{"compound": "intermetallic Ti₂Au₃Sn₃", "space_group": "Imm2", "method": "DFT (r2SCAN)", "formation energy [eV/atom]": -0.3}
{"compound": "C4 Cl2 S4", "space_group": "P1", "method": "hybrid DFT (HSE06)", "calculated band gap [eV]": 1.2}
{"compound": "CsLiBr2", "space_group": "P4/nmm", "method": "DFT (r2SCAN)", "electronic permittivity by r2SCAN": 2.79}
{"compound": "intermetallic Y₃Pd₄Ga₇", "space_group": "Immm", "method": "DFT (r2SCAN)", "volume [Å³/atom]": 18}
{"compound": "SmFeO₃ (samarium iron oxide)", "space_group": "R3c", "experiment": "SmFeO3 (orthorhombic, Pnma): density = 7.26 g/cm³", "method": "hybrid DFT (HSE06)", "density [g/cm³]": 7.21}
{"compound": "Na2LuBiO4", "space_group": "I-4m2", "method": "hybrid DFT (HSE06)", "calculated band gap [eV]": 2.6}
{"compound": "In1 La1 O5 Si1", "space_group": "C2/c", "method": "hybrid DFT (HSE06)", "volume [Å³/atom]": 13}
{"compound": "NaIr4CdGe4", "space_group": "P4/mmm", "method": "DFT (r2SCAN)", "volume [Å³/atom]": 18}
{"compound": "B1 Ba1 Cl1 O2", "space_group": "P2₁", "system": "gap: HSE06", "method": "the Bethe-Salpeter equation (on r2SCAN's bands, from HSE06's gap)", "photon energy of the first bright exciton (counted from HSE06's gap) [eV]": 6.03}
{"compound": "CrF3", "space_group": "R-3c", "system": "double counting: following, kelvin: 600", "method": "PBEsol+DMFT at 600 K, paramagnetic", "gap of the paramagnet by DMFT [eV]": 3.8, "paramagnet's largest lasting local moment along one axis by DMFT [μB]": 2.9, "largest instantaneous local moment along one axis by DMFT [μB]": 3.02}
{"compound": "Ni₇O₈ (nickel oxide)", "space_group": "Fm3̄m", "method": "PBE+U", "electronic permittivity": 5.77, "lowest optical vibration at Γ [cm⁻¹]": 150, "highest vibration at Γ, with the longitudinal shift [cm⁻¹]": 609}
{"compound": "B2 C1 U2", "space_group": "R3̄m", "method": "DFT (r2SCAN)", "formation energy [eV/atom]": -0.4}